Computed values

At the PBEsol level, the TaScO4(110) surface in I41md, no. 109 (film thickness 9.5 Å) shows an ionization energy of 7.75 eV.
At the PET-OMat-S (machine-learned potential) level, CoCuBaAs2 in I-4m2, no. 119 shows a wavenumber of the lowest-lying optical phonon at the Brillouin zone centre (negative if imaginary) of 76.41 1/cm.
According to MACE-MPA-0+D3(BJ) (machine-learned potential), epsilon-InSe in P-6m2, no. 187 has an average volume per atom of 30.2 Å^3/atom.
At the MS2 level, a neutral Nb-on-W antisite in NbWSSe3 in P3m1 (24-atom cell) (remark: doubtful) shows a DOS within ~0.4 eV of EF of 0.523 states/eV per atom.
At the PBEsol level, Na3Li5O4 in P-43m shows an average volume per atom of 10.5 Å^3/atom.
According to PET-OMat-S (machine-learned potential), the SiC(10-10) surface in P63/mmc, no. 194 (film thickness 4.9 Å) has a surface formation energy of 2.37 J m⁻². Experimentally, SiC (hexagonal, P63mc) has a mean surface energy of 3 J/m².
According to PBEsol, a neutral missing N atom (site 1 of 3) in Ti6Hf2CN7 in I4/mmm, no. 139 (supercell of 32 atoms) has a mean radial shift ⟨Δr⟩ of the defect's first neighbours (negative if inward) of 0.072 Å and a greatest distance moved by any host atom of 0.115 Å.
According to optB86b-vdW, a neutral S antisite on the Ti site in 1T-TiS2 in P-3m1, no. 164 (supercell of 27 atoms) (remark: doubtful) has a DOS within ~0.4 eV of EF of 0.178 states/eV per atom.
At the GFN1-xTB (tight binding) level, MoWS2Se2 in Pm, no. 6 (remark: doubtful: it relaxed to a cell whose proportions differ from the given one's by over 8%) shows an effective mass of electrons of 0.85 m_e.
At the PBEsol+D3 level, AgCs5SeS2 in Cm, no. 8 shows an effective mass of electrons of 0.32 m_e.
According to PBE+D3(BJ), a two-dimensional crystal of MoWTe4 in Pmn21, no. 31 (1L) has a N(EF) of 0.193 states/eV per atom.
According to PBE, the (11-20) surface of InGaAlN3 in P3m1 (6.6 Å film) has a theoretical Eg of 1.08 eV.
According to rev-vdW-DF2, a two-dimensional crystal of PAsO4 in Pnma, no. 62 (1L) has an effective mass of electrons of 1.67 m_e.
According to LDA, a slab cut parallel to the (111) plane of Sn (about 8 Å thick, with germanium in place of the outermost tin) has a DOS within ~0.2 eV of EF of 0.366 states/eV per atom.
According to PBE+D3(BJ), a two-dimensional crystal of WSSe in R3m, no. 160 (3L) (remark: doubtful) has an ionization energy of 5.66 eV.
According to r2SCAN, a neutral missing Se atom in a sheet of TiSe2 (supercell of 36 atoms, under titanium-rich conditions) (remark: doubtful: it includes the strain energy of another functional's geometry) has an energy of formation of -0.08 eV.
At the PBE level, Si on the Ge site (site 2 of 4) in WTi9Ge6 in Amm2, no. 38 (substituted fraction x = 1/12) shows a DOS within ~0.4 eV of EF of 0.798 states/eV per atom.
According to r2SCAN, Si on the Ga site in GaIn2Te2Se in P3m1, no. 156 (substituted fraction x = 1/4) has a DOS within ~0.4 eV of EF of 0.362 states/eV per atom.
At the WC level, a neutral La antisite on the Nb site (site 1 of 2) in Nb2YLaO8 in C2, no. 5 (supercell of 24 atoms) shows a total magnetic moment per cell of 2 μ_B and a maximum local spin moment of 0.366 μ_B.
According to MACE-MPA-0 (machine-learned potential), NiPtRu2 in Pmmm, no. 47 has a K0 of 270 GPa.
According to r2SCAN, Co on the Fe site in a sheet of H2FeO2 (substituted fraction x = 1/7) (remark: doubtful: two programs disagree under PBEsol) has a workfunction of 1.33 eV.
At the PET-OMat-S+D3(BJ) (machine-learned potential) level, Mo2WSe6 in Cm, no. 8 shows an enthalpy of formation of -0.64 eV/atom.
At the BLYP level, Au on the Ni site (site 1 of 2) in TiHfNi2O6 in R3, no. 146 (substituted fraction x = 1/8) shows a total magnetic moment per cell of 13 μ_B and a maximum local spin moment of 1.546 μ_B.
According to HSE03, the w-BN(11-20) surface (film thickness 5.1 Å) has an ionization energy of 7.30 eV.
At the PBE level, SnGeTeSe in Cm, no. 8 shows an enthalpy of formation of -0.27 eV/atom.
At the PBEsol level, half-Heusler BiCuMg shows a theoretical Eg of 0.00 eV.
At the PBE level, NbGeCSi in P3m1, no. 156 shows an average volume per atom of 16.7 Å^3/atom.
At the r2SCAN+D3(BJ) level, Sn3ZrSe8 in P-3m1, no. 164 shows a cell length a of 7.648 Å, a c-axis lattice parameter of 6.211 Å, a mass density of 5.696 g/cm^3, a mean nearest-neighbour distance of 2.707 Å and a Se–neighbour distance averaged over the 3 closest atoms of 2.715 Å.
At the SCAN level, the PtIrGe2(100) surface in Pmn21, no. 31 (film thickness 5.5 Å) shows a workfunction of 4.89 eV.
At the PET-OMAD-S+D3(BJ) (machine-learned potential) level, PtZrS2Se2 in Pm, no. 6 shows a wavenumber of the lowest-lying optical phonon at the Brillouin zone centre (negative if imaginary) of 91.31 1/cm.
At the PET-OMat-S (machine-learned potential) level, Sb substituting for Te in PtTe in R-3m (under +1% of biaxial strain in the (0001) plane, 1 in 14) shows a substitution energy of 0.24 eV.
At the r2SCAN level, Sn on the Sb site (next to 1 Al and 3 In) in Al3In2Sb2As3 in Cm, no. 8 (substituted fraction x = 1/6) (remark: doubtful) shows a substitution energy of 0.83 eV.